According to r²SCAN+rVV10, the reaction Al* + 3 F* + C2H6(g) → Al vacancy + AlF2(C2H5)(g) + HF(g) at a top Al atom (originally bonded to 5 F) on α-AlF3(01-12) (CN = 5 site) (1.92 nm² cell) (remark: this method missed its lab check on which materials etch) has an overall reaction energy per atom removed of 7.56 eV. At the harmonic transition-state theory on r²SCAN+rVV10//rev-vdW-DF2 level, the reaction Al(CH3CH(CH2)CH3)2(CH2CHCH2)* → Al(CH3CH(CH2)CH3)(CH2CHCH2)* + CH3CH(CH2)CH3* on Al/Co-terminated CoAl(110) (remark: the same calculation in rev-vdW-DF2 missed its lab check on barriers; a bond is so stretched that an adsorbate may be little more than its pieces; the program warned about an electronic state; the slab's lower magnetic state isn't used) shows a log10 of the forward rate constant in s⁻¹ at 200 °C of 9.4, a log10 of the forward rate constant in s⁻¹ at 300 °C of 9.8 and a log10 of the forward rate constant in s⁻¹ at 400 °C of 10.1. At the transition-state theory with Eckart tunneling on CCSD(T)//ωB97X-D3(BJ) level, the protolytic elimination of HBr from NbBr5 + HI to form NbBr4I in the gas phase (remark: the same calculation in ωB97M-V missed its lab check on rates; its basis overbinds saddles with such heavy atoms, so the barrier is probably too low) shows a log10 k at 100 °C (high-pressure limit, k in cm³ molecule⁻¹ s⁻¹) of -16.1, a log10 k at 200 °C (high-pressure limit, k in cm³ molecule⁻¹ s⁻¹) of -15.6, a log10 k at 300 °C (high-pressure limit, k in cm³ molecule⁻¹ s⁻¹) of -15.2 and a log10 k at 400 °C (high-pressure limit, k in cm³ molecule⁻¹ s⁻¹) of -14.9. At the transition-state theory on optB88-vdW//r²SCAN+rVV10 level, the reaction [C5H9O2]* + HfCp(NMe2)3 → NMe2* + [C5H9O2]Hf(C5H5)(NMe2)2 (HfCp(NMe2)3 = (cyclopentadienyl)tris(dimethylamido)hafnium) at a full inhibitor layer of pivalic acid (bound by tBuCOOH + NH2* → C5H9O2* + NH3; 3.4 per nm²) on NH2/NH-terminated amorphous Si3N4 (4.3 NH2/nm², 4.3 NH/nm²) (1.16 nm² cell, gas at 10 Pa) (remark: not checked against measurements; from a constrained structure, not a true saddle; its edge-sharing tetrahedra may be unusually reactive; one patch of a glass that a learned potential made; other bonds change too; the final products' energy is unknown; the slab has a lower form; with estimated vibrations) shows a log10 of the net turnover frequency in s⁻¹ at 150 °C, neglecting competing reactions of -72.7, a log10 of the net turnover frequency in s⁻¹ at 250 °C, neglecting competing reactions of -59.6 and a log10 of the net turnover frequency in s⁻¹ at 350 °C, neglecting competing reactions of -50.7. According to DFT-r2SCAN, one impact of a neutral 50 eV Ar atom on a-SiO2 (free OH areal density 1.4 nm⁻²) (incident at 75° from the normal, on a line that passes 1.57 Å from O 0.6 Å below the top and 1.87 Å from O 0.4 Å below the top, slab at 0 K, at the moment of the greatest force on the projectile) (remark: not checked against measurements; one trajectory, not a mean; a learned potential made the glass) has a system potential energy measured from that of the unperturbed target and the free projectile of 5.33 eV. According to DD-RSH-CAM, a Ru interstitial defect in monoclinic hafnium oxide (P21/c, no. 14) (remark: a lower state may be missing; the carriers may be the host's own; a charge may not be stable; this method missed its lab check) has a maximum stable charge state of 5 e. At the r²SCAN + spin-orbit coupling + Boltzmann transport with a constant mean free path level, Pt3Ca5 (I4/mcm, no. 140) (r2SCAN structure) (remark: the same calculation in r2SCAN missed its lab check) shows an ordinary RH at 295 K (H ∥ a, low-field limit, negative if electron-like) of 0.636 ×10⁻¹⁰ m³/C, an ordinary weak-field Hall coefficient at 295 K with the field along the c axis (negative for electron-like carriers) of 6.00 ×10⁻¹⁰ m³/C and an orientationally averaged weak-field ordinary Hall coefficient at 295 K of 2.42 ×10⁻¹⁰ m³/C. At the DFT-r2SCAN level, TaZn2 (P63/mmc) (r2SCAN structure) shows a mean Fermi velocity vF of 4.08 ×10⁵ m/s. At the DFT (LDA) level, antipolar o-HfO2 (Pbca) with 18.8% Dy cation substitution compensated by 4.69% vacancies on the O sublattice (stress-free, one quasi-random Hf26Dy6O61 cell) (remark: not checked against measurements; a more distorted form of the stress-free antipolar phase is lower) shows a pseudocubic short-axis length of 5.029 Å, an intermediate-length cell edge in the pseudocubic setting of 5.075 Å and a largest pseudocubic lattice parameter of 5.198 Å. According to r²SCAN+rVV10, layered hexagonal (held flat) Al0.75Sc0.25N with Ga on 8.33% of the cation sites (clamped to the wurtzite phase's (0001) plane at 0% biaxial strain, one quasi-random Al32Sc12Ga4N48 cell) has an average effective coordination number of Al of 3.5, a mean bond length around Al of 1.845 Å, an average effective coordination number of Ga of 3.3, a mean bond length around Ga of 1.864 Å, an average effective coordination number of Sc of 4.3 and a mean bond length around Sc of 2.036 Å. According to DFT-HSE06, oxygen vacancy near the a-Al2O3/a-InGaZnO4 interface (4.2 Å into the amorphous Al2O3 from interface 2, at a site bonded to 3 Al) (remark: one site in one model) has a M_tot (spin) for charge state +2 of 0.00 Bohr magnetons and a d(Al–Al), shortest across the vacancy in the +2 charge state of 3.21 Å. According to DFT-r2SCAN, Au on Zn's site in ZnInGaO4 (R3m) (ordered model, charge +1) has a distance of the gold atom from its nominal lattice position of 0.42 Å. At the r²SCAN+rVV10 level, Ti-doped monoclinic HfO2 (P21/c) with 6.25% of cation sites substituted (clamped to the polar phase's (001) plane at -1% biaxial strain, in its own lowest orientation, one quasi-random Hf30Ti2O64 cell) (remark: not checked against measurements) shows a pseudocubic short-axis length of 4.949 Å, an intermediate-length cell edge in the pseudocubic setting of 5.170 Å and a largest pseudocubic lattice parameter of 5.270 Å. According to r²SCAN ΔSCF on r²SCAN+rVV10 geometries, an O atom (in Cl3HMoO; bonded to H and Mo; accepting an H bond from O) of the adsorbed product of the step O-MoCl4* + H2O → O-MoCl3(OH)* + HCl (earlier: MoCl5 binds at O-H and loses Cl as HCl) on surface-hydroxylated (0001) α-Al2O3 (areal density of bridging OH = 15.3 nm⁻²) (coverage 0.73 per nm²) (remark: its lab check passed, but had no case like this; the product may have lower forms) has a binding energy Eb of the oxygen 1s level with respect to the vacuum level of the surface without adsorbates (calibrated to one measured line) of 535.69 eV, an O 1s relative binding energy (substrate line set to zero) of 1.45 eV, an initial-state contribution to the substrate-referenced oxygen 1s binding-energy shift of 1.57 eV and a final-state term of ΔEB(O 1s) relative to the substrate peak of -0.12 eV. According to CCSD(T)//ωB97X-D3(BJ), the gas-phase dissociative ionization e⁻ + InMe2(vinyl) → InMe(vinyl) + CH3⁺ + 2 e⁻ (remark: not checked against measurements) has a thermochemical onset at 0 K of 12.55 eV. According to optB86b-vdW, a parallel bilayer of MgCl2 on H-MoTe2 in AbA CaB stacking (sites lettered from the bottom, anions in capitals, strained to a common lattice) (remark: not checked against measurements) has a calculated E_gap of 1.07 eV. At the r²SCAN with half a core hole level, an O atom (neighbours Zn at 1.97 Å (which has 4 O), In at 2.13 Å (5 O), In at 2.19 Å (5 O), In at 2.22 Å (5 O)) in amorphous In-Ga-Zn oxide (In:Ga:Zn = 2:1:1) (defect-free, quenched sample 1, 1 eV broadening, energy scale calibrated to ZnO's measured peak) (remark: such values missed their lab check; a learned potential made the glass) shows an O K-edge onset energy (σ = 0.25 Mb) of 532.01 eV, a centroid energy of the O K-edge absorption spectrum between 528 and 548 eV of 538.26 eV, an O K-edge XAS peak position (1st of 2 peaks) of 534.0 eV and a photon energy of O K-edge absorption peak 2 of 2 of 538.3 eV. At the DFT-r2SCAN level, an O atom (bonded to 4 Ga; 3.69 Å from the defect) at an O vacancy holding two H (charge +2; as one H on metal and a hydroxyl; the missing O was bonded to 3 Ga; nearest metals Ga at 1.8 Å, Ga at 1.8 Å, Ga at 2.6 Å, Ga at 3.1 Å and Ga at 3.5 Å) in am-Ga2O3 (remark: not checked against measurements; a learned potential made the glass; without the cell's charged background, about 0.2 eV higher per unit of positive charge; with the core hole its sign may differ) shows an initial-state O 1s core-level binding energy shift relative to the O average in the defect-free film of 0.55 eV and an O 1s binding energy shift in the initial-state approximation, relative to the same atom without the defect of 0.35 eV. At the r²SCAN+rVV10 level, the reaction HfCp2Me2 → Hf(C5H5)2Me* + Me* (HfCp2Me2 = bis(cyclopentadienyl)dimethylhafnium) at a full inhibitor layer of (dimethylamino)trimethylsilane (bound by SiMe3(NMe2) → SiC5H14N* + ½ H2; 2.0 per nm²) on bare W(110) (1.48 nm² cell) (remark: the inhibitors move aside, over an unknown barrier) shows a TS bond length of the reacting Hf–C pair of 3.14 Å and a TS bond length of the reacting C–W pair of 3.30 Å. According to rev-vdW-DF2 on r²SCAN+rVV10 geometries, single Cr atom on freestanding 1H-MoSe2 monolayer with an Se divacancy formed by removing the top and bottom Se atoms of one column (remark: not checked against measurements; assumes that the spin changes freely) has an activation energy for penetration of the sheet from the site where it lands of 1.50 eV. At the r²SCAN-D4//ωB97X-D3(BJ) level, the process SnCl3(NiPr2)(g) + e⁻ → SnCl2(NiPr2)(g) + Cl⁺(g) + 2e⁻ (remark: not checked against measurements) shows a thermochemical onset at 0 K of 16.15 eV. At the rev-vdW-DF2 level, the reaction CH3CH* → CH2CH* + H* on Ir(211) (remark: this method missed its lab check) shows an activation energy from the adsorbed reactant of 0.25 eV. According to RPBE//r²SCAN+rVV10, the etch step *RhF + *F → RhF2(g) (the Rh is an adatom, and takes F from the terrace) on Rh(111) with 1.0 F per nm² on its terrace (0.99 nm² cell) (remark: not checked against measurements; its electronic state is in doubt; r2SCAN+rVV10's magnetism here may be an artefact) has a reaction energy excluding product desorption of -0.14 eV. At the ωB97X-D3(BJ) level, gaseous ZrH2Cl⁻ (triplet, anion of: chlorodihydridozirconium) (remark: a ground state's spin is unsure) shows a zero-point vibrational energy (ZPVE) of 0.240 eV. According to r²SCAN on r²SCAN+rVV10 geometries, a Cl atom (in Cl2MoO; bonded to Mo, and to Ru of the surface) of the adsorbed product of the step MoO2Cl2 → MoOCl2* + O* on clean (0001) surface of ruthenium (coverage 0.99 per nm²) (remark: the product may have lower forms) has a Bader atomic charge q(Cl) in the electronic ground state of -0.49 e, a final-state Bader charge of Cl, including the core-hole charge of -0.02 e and an adsorbate's uptake of Bader electrons in response to core ionisation (overstates the charge transfer) of 0.71. At the RPBE//rev-vdW-DF2 level, SiBrN(CH3)2 adsorbed on Si-terminated hexagonal MoSi2(10-11) (remark: the same calculation in rev-vdW-DF2 missed its lab check) shows a formation energy relative to CH4(g), NH3(g), SiH4(g), HBr(g) and H2(g) of 0.91 eV. At the rev-vdW-DF2 level, SiHCl* dissociation into SiH* and Cl* on the Si-terminated C49-TiSi2(021) surface (a < c < b) shows a length of the breaking Si-Cl bond in the transition state of 2.50 Å, a ν‡ (magnitude of the imaginary frequency, fixed slab) of 103 cm⁻¹, a net Bader charge of the adsorbate at the transition state of -0.46 e and a zero-point energy contribution to the forward activation barrier of -0.03 eV. At the HISS level, a Si dangling bond (backed by three Si) near the interface of HfO2 on Si(001) (0.7 Å into the Si from interface 2, the lower (001) face of Si against HfO2, total charge +1, reaction: Si-H → bare Si + H in a nearby bond) (remark: one path at one site in one model; the atom ends bonded to another, not bare; the products have a lower arrangement; a carrier stays in the bands, so the reacting atoms have another charge; the same calculation in HSE06 missed its lab check) shows a reverse activation energy of 0.66 eV and a reaction energy of 1.48 eV. According to RPBE on r²SCAN+rVV10 geometries, Mg adatom on a free-standing h-BN monolayer with a 21.8° 5-7 grain boundary with B-B bonds (remark: not checked against measurements) has a penetration barrier from above, relative to the landing site of 4.74 eV and a through-sheet diffusion barrier from below, starting at the landing site of 4.67 eV. At the optB88-vdW//rev-vdW-DF2 level, surface decomposition of Ta(C2H5)(CH3)3Cl* to Ta(C2H4)(CH3)3Cl* + H* on the Al termination of Al3Ta(110) (remark: this method puts whole depositions too far uphill) shows a ΔE of reaction with adsorbates at infinite separation of 0.45 eV. According to DFT-PBEsol, Cu diffusing interstitially in HZO (HfZrO4) (Pc, no. 7) (an ordered alloy, path: the lowest for long-range travel along one line, charge +2) (remark: a rival form or path lies close; the supercell may bias an open shell's anisotropy; not checked against measurements) has a rate of change of the diffusion barrier with equibiaxial tensile strain in the (001) plane of -35 meV/% and a dE_m/dε (uniaxial stress ∥ [100], tensile ε > 0) of -20 meV/%. According to r²SCAN with HSE06 band edges, Ru on Al's site in GaAl7N8 (Cm) (an ordered alloy, on the 4b site with 4 N neighbours at a mean 1.89 Å, in the growth that favours it most, with chemical potentials relative to the elements of -0.79 eV for Ru and -2.23 eV for Al) (remark: an unsure finite-size correction; not checked against measurements) has a defect formation energy of the +3 charge state for EF at the valence band edge of 1.20 eV and a defect formation energy of the -3 charge state for EF at the valence band edge of 18.83 eV.